Calculated properties

At the r2SCAN+rVV10 level, 3-atom Pd cluster on the clean buckled-dimer Si(100)-p(2×2) surface (lowest-energy isomer identified, without surface reaction) (remark: this method missed its lab check; rests on an intact structure that is metastable against reacting with the surface; this method wrongly makes the bulk metal magnetic; the flat form isn't level) shows an E/atom above the bulk metal of 0.00 eV. At the r2SCAN+rVV10 level, a 6-atom Fe cluster on α-cristobalite SiO2(101) with 2.4 OSiMe3 and 2.4 OH per nm² (lowest form found, unreacted with the surface) (remark: this method missed its lab check; may include a change of the surface itself; an atom lies within the surface; rests on an intact structure that is metastable against reacting with the surface) shows an E/atom above the bulk metal of 2.26 eV, an energy released per atom on forming the adsorbed cluster from free gas-phase atoms (positive if exothermic) of 2.63 eV, an energy cost of dividing into two surface-bound clusters with 4 and 2 atoms of 3.71 eV and an energy cost of dividing into two surface-bound clusters with 3 and 3 atoms of 4.43 eV. According to GGA-PBEsol, a 5-atom Nb cluster on bare β-Si3N4(0001) (lowest form found, unreacted with the surface) (remark: the same calculation in r2SCAN+rVV10 missed its lab check; an atom lies within the surface; a cluster reacted with the surface in this method; the surface is metastable, as it has a lower form; the flat form isn't level) has an E/atom above the bulk metal of 0.31 eV. According to GGA-PBEsol, a cluster of 5 niobium atoms on the otherwise adsorbate-free (110) face of rutile TiO2 (lowest-energy isomer identified, without surface reaction) (remark: the same calculation in r2SCAN+rVV10 missed its lab check; rests on an intact structure that is metastable against reacting with the surface; depends on the slab's thickness) has an E/atom above the bulk metal of 1.27 eV and an energy cost of dividing into two surface-bound clusters with 3 and 2 atoms of 2.29 eV. At the r2SCAN+rVV10 level, Nb2/MoS2 monolayer, freestanding, with 1 in 16 top S atoms vacant (lowest-energy isomer identified, without surface reaction) (remark: this method missed its lab check; rests on an intact structure that is metastable against reacting with the surface; the flat form isn't level) shows an E/atom above the bulk metal of 1.76 eV and an energy released per atom on forming the adsorbed cluster from free gas-phase atoms (positive if exothermic) of 5.00 eV.